Calculated properties

Formula  Symmetry  Method  Density of states within about 0.2 eV of the Fermi level [states/eV per atom]  Mean Fermi velocity [10⁵ m/s]
ZrCu2Ga  Fm-3m  SCAN+rVV10  0.268  8.232